Crystal; Case; Method; Remark; Result
amorphous In-Ga-Zn oxide (In:Ga:Zn = 2:1:3); "O atom (of a hydroxyl; neighbours Zn at 1.93 Å (which has 5 O), In at 2.10 Å (6 O); H at 0.973 Å; 0.97 Å from the defect) at interstitial H (charge +1; as a hydroxyl; nearest metals Zn at 2.6 Å, Ga at 2.8 Å, In at 2.8 Å, In at 2.8 Å and Ga at 2.9 Å), 1 eV broadening, energy scale calibrated to ZnO's measured peak"; LAK with a full core hole on r²SCAN geometries; "not checked against measurements; a learned potential made the glass; includes a lasting rearrangement of the glass"; "σ_peak (O K-edge absorption, 1st of 2 peaks) 1.33 Mb; O K-edge absorption cross section at the 2nd of 2 peaks 0.52 Mb"
amorphous InGaZnO4 of low density (5.24 g/cm³); O atom (neighbours Zn at 2.00 Å (which has 4 O), In at 2.04 Å (4 O), In at 2.08 Å (5 O)), defect-free, quenched sample 8, 1 eV broadening, energy scale calibrated to ZnO's measured peak; LAK with a full core hole on r²SCAN geometries; "not checked against measurements; a learned potential made the glass"; "σ_peak (O K-edge absorption, 1st of 2 peaks) 0.86 Mb; O K-edge absorption cross section at the 2nd of 2 peaks 0.62 Mb"
In-Ga-O in the amorphous phase (In:Ga at. ratio 2:1); O atom (neighbours Ga at 2.00 Å (which has 6 O), In at 2.09 Å (6 O), In at 2.14 Å (6 O), In at 2.24 Å (6 O)), non-defective cell, melt-quench realization 3, spectrum broadened by 1 eV, photon energies calibrated using the experimental ZnO peak; LAK with a full core hole on r²SCAN geometries; "not checked against measurements; a learned potential made the glass"; "σ_peak (O K-edge absorption, 1st of 2 peaks) 0.89 Mb; O K-edge absorption cross section at the 2nd of 2 peaks 0.83 Mb"
amorphous indium gallium zinc oxide with an atomic ratio of In:Ga:Zn = 2:3:1; O atom (neighbours Ga at 1.88 Å (which has 5 O), Zn at 1.90 Å (4 O), In at 2.27 Å (5 O), Zn at 2.28 Å (5 O)), non-defective cell, melt-quench realization 1, spectrum broadened by 1 eV, photon energies calibrated using the experimental ZnO peak; LAK with a full core hole on r²SCAN geometries; "not checked against measurements; a learned potential made the glass"; "σ_peak (O K-edge absorption, 1st of 3 peaks) 0.98 Mb; O K-edge absorption cross section at the 2nd of 3 peaks 0.60 Mb; oxygen K-edge X-ray absorption cross section at peak 3 of 3 0.58 Mb"